PBEsol+SOC run on FeV2InN in P4/mmm, on the lattice of FeCo2InN finished: density of states within about 0.2 eV of the Fermi energy = 0.904 states/eV per atom, largest on-site spin moment = 1.429 μ_B, maximum magnitude of the site-projected orbital moment = 0.064 μ_B
evGW@r2SCAN run on InGa2TeSe2 in P3m1, -2% biaxial strain in the (0001) plane finished: calculated minimum direct band gap = 1.777 eV
MS1 run on Zr4NbC4 in I4/m finished: cell volume per atom = 14 Å^3/atom
LAK run on NaHg in Pm-3m, at 4 GPa (remark: doubtful: it includes the strain energy of another functional's geometry) finished: enthalpy relative to the Pmma phase = -22.45 meV/atom
r2SCAN+D3(BJ) run on Cu3BiO4 in P6_3/mmc finished: cell volume per atom = 13 Å^3/atom
PET-OMat-S (machine-learned potential) run on V3GeN in Cmcm finished: formation energy = -0.8 eV/atom
DFT (PBEsol) run on Ba2MnP2O8 in C2/m, -0.8% biaxial strain in the (001) plane (remark: doubtful) finished: directionally averaged hole effective mass (harmonic mean) = 1.875 m₀
DFT (PBEsol) run on Ag2Cu4Au3Sn3 in P3m1 finished: cell volume per atom = 17 Å^3/atom
MACE-MPA-0 (machine-learned potential) run on BeZrIrAl in F-43m finished: B0 = 180 GPa
DFT (r2SCAN) run on K4NiO4 in C2/m, no spin finished: a-axis lattice constant = 8.812 Å, unit-cell parameter b = 6.207 Å, lattice constant c = 5.917 Å, density = 2.952 g/cm3, mean nearest-neighbour (NN) spacing = 2.193 Å
rVV10 run on UCo4Al in F-43m finished: cell volume per atom = 13 Å^3/atom
HISS+SOC run on CoAgSn6 in R-3 finished: cell volume per atom = 24 Å^3/atom
GFN1-xTB (tight binding) run on TiSi4C5 in R3m, +1% uniaxial strain along [1-100] finished: me* = 1.43 m₀
DFT (r2SCAN) run on CaV2Se4 in C2/m finished: directionally averaged hole effective mass (harmonic mean) = 1.850 m₀, largest on-site spin moment = 2.022 μ_B
PET-OMAD-S+D3(BJ) (machine-learned potential) run on ordered GaSe0.5S0.5 in P-6m2 finished: cell volume per atom = 22 Å^3/atom
DFT (PBEsol) run on Nb3Ru in Cmcm, +3% biaxial strain in the (001) plane, other dimensions held finished: calculated VBM–CBM gap = 0.0 eV
DFT (PBEsol) run on VMoB3 in C2/m finished: formation energy = -0.7 eV/atom
WC run on Nb4GaC3 in P6_3/mmc, +1.6% biaxial strain in the (0001) plane finished: calculated VBM–CBM gap = 0.0 eV
DFT (r2SCAN) run on ThSnS3 in P2_1/m finished: average first-shell bond length around the S site = 3.041 Å
DFT (LDA) run on Laves phase RbBi2 finished: B0 = 37 GPa
DFT (r2SCAN) run on Li2InNiF8 in Cmmm, at 9 GPa (remark: doubtful) finished: directionally averaged hole effective mass (harmonic mean) = 3.944 m₀
DFT (PBEsol) run on pseudocubic CdIn2Se4 finished: formation energy = -0.5 eV/atom
TM run on PbCd3S4 in Pm, +2.25% biaxial strain in the (001) plane (remark: doubtful: it relaxed to a cell whose proportions differ from the given one's by over 8%) finished: me* = 0.35 m₀
DFT (PBEsol) run on Ni3AuAl2 in P6/mmm, on the lattice of Ni3AuIn2 (remark: doubtful) finished: density of states within about 0.2 eV of the Fermi energy = 0.813 states/eV per atom, largest on-site spin moment = 0.000 μ_B